First-principles data

Within ωB97M-V/SMD//B3LYP-D4, the third transition state in the aqueous cleavage of the Si-Si bond of Si(SiH3)2(OH)-SiH3 (a cluster model of silicon) by water (helped by ethylenediamine) (3 further explicit waters, etchant at 1 mol/L, associative path; at this point: H transfer) is found to have an IAO net charge q(Si) of the central atom of 1.07 e and a partial charge on the leaving silicon from intrinsic atomic orbital analysis of 0.00 e.
Ta at the [12̄10](101̄1) STGB in hcp Ru (tilt axis [12̄10], boundary plane (101̄1)) (one impurity atom per 0.66 nm²) was studied in RPBE (remark: the same calculation in r2SCAN missed its lab check), where its solute segregation energy to the lowest-energy site from a substitutional site in bulk Ru (negative if bound) equals -0.35 eV.
Within ωB97X-D3(BJ), gaseous CF3COF⁻ (doublet, anion of: trifluoroacetyl fluoride) is found to have a shortest bond distance r(C–F) of 1.354 Å, a longest C–F bond length of 1.459 Å, a C–C interatomic distance of 1.513 Å and a distance between bonded carbon and oxygen atoms of 1.246 Å.
Within PBEsol + Landauer transport, the asymmetric 104° (2 3̄ 5)/(1̄ 0 1̄) GB in MnP-type NiSi with interstitial O (site 80 of 156, sorted from most to least stable with an ML potential, 0.79 solute atoms nm⁻²) (remark: the same calculation in r2SCAN missed its lab check on pure metals' clean boundaries; may depend on the cell's size; may not be converged) is found to have a segregation-induced change in GB specific resistance of 0.18 fΩ m², an ASR (area-specific resistance) of 2.03 fΩ m², a mean electron reflectivity seen from the (2 3̄ 5) grain of 53.5 %, a mean electron reflectivity seen from the (1̄ 0 1̄) grain of 57.0 % and a Landauer–Büttiker conductance per unit area of 0.2717 ×10¹⁵ S/m².
AlN with 45.8% cation-site Sc doping in the layered-hexagonal (h-BN-type) phase, layers held planar (0 GPa, Al₂₆Sc₂₂N₄₈ quasirandom supercell, single configuration) was studied in r2SCAN+rVV10, where its V/N_cation equals 22.71 Å³ and its c/a equals 1.243.
Within RPBE, near-interface V_S, amorphous HfO₂ on 1L WS₂ (1.5 Å into the monolayer WS2 from interface 1, total charge 0, reaction: the S vacancy + H2 → 2 H on its cations) (remark: one path at one site in one model; not checked against measurements) is found to have an EIS relative to neutral site + H₂(g) of 0.60 eV, a transition-state energy relative to the isolated neutral site and gas-phase H₂ of 1.20 eV and a relative energy of the final state (zero: separated neutral site and H₂ gas molecule) of 0.14 eV.
Within ωB97X-D3(BJ), gaseous GeH(OMe)3⁻ (doublet, anion of: trimethoxygermane) (remark: the ion is at best metastable) is found to have a zero-point vibrational energy of 3.568 eV.
the aqueous cleavage of the Si-H bond of SiH(SiH3)2-H (a cluster model of silicon) by F⁻ with NH4⁺ (reactants plus 3 explicit H2O, preformed etchant complex conc. 1 M, associative mechanism) was studied in ωB97M-V/SMD//B3LYP-D4 (remark: this method missed its lab check), where its complexation free energy at 25 °C (reactant complex minus separated reactants) equals 27.4 kJ/mol, its relative Gibbs energy of TS1 (Si-F formation, 25 °C, separated reactants taken as zero) equals 68.0 kJ/mol, its free energy ΔG of the reaction intermediate referenced to infinitely separated reactants (adduct, 25 °C) equals 59.9 kJ/mol, its G_rel of the second TS (Si–H bond rupture with H transfer, 25 °C, zero at the isolated reactants) equals 100.5 kJ/mol and its free energy of the product complex with respect to the isolated reactants at 25 °C equals -6.7 kJ/mol.
the binding of C₃H₄O₄ to [MoO₄]²⁻ in water to give [MoO₃(C₃H₂O₄)(H₂O)]²⁻ (ligand, in any protonation state: malonate) was studied in DLPNO-CCSD(T)/CBS//B3LYP-D4 plus ωB97M-V/SMD solvation with no outer waters (remark: not checked against measurements, and ωB97M-V/SMD's mean absolute error on binding constants is 8.1 log units), where its base-10 logarithm of the equilibrium constant at 25 °C equals 6.3.
Within DD-PBE0 on HSE06 geometries, substitutional N on the O site in theta-Al₂O₃ (charge 0, spin 1/2, on the O site with 3 Al at a mean 1.79 Å, about Cs symmetry, nucleus: Al with 5 O at 1.88 to 2.02 Å and 1 N at 1.91 Å, 1.91 Å from the atom with the most spin) (remark: the isotropic part lacks core polarization) is found to have an a_iso(²⁷Al) of -30.3 MHz and a ²⁷Al anisotropic hyperfine constant b (A∥ = a + 2b) of 0.76 MHz.
Within HSE06-D3(BJ)//r2SCAN+rVV10, HfCl4 adsorbed on amorphous WO3 with 4.1 OH per nm² (a model of tungsten's native oxide) (1.46 nm² cell) (remark: not checked against measurements; one patch of a glass that a learned potential made) is found to have an energy of molecular adsorption, with negative values meaning bound of -1.38 eV.
Within LAK + Landauer transport, the bcc W(110) / C11b MoSi2(110) junction (sequence from the lowest layer up, 10:4 near-coincidence of surface cells, strains within 0.6%, 4° rotation between one crystal's close-packed rows and the next's) (remark: the same calculation in r2SCAN missed its lab check on sharp joins of pure metals; an idealized interface; sensitive to the cell, as the crystal has few channels) is found to have an ASR (area-specific resistance) of 14.0 fΩ m², a mean electron reflection probability for incidence from the lower W of 92.6 %, an average reflection probability of electrons arriving from the overlying MoSi₂ of 51.2 % and a Landauer–Büttiker conductance per unit area of 0.05135 ×10¹⁵ S/m².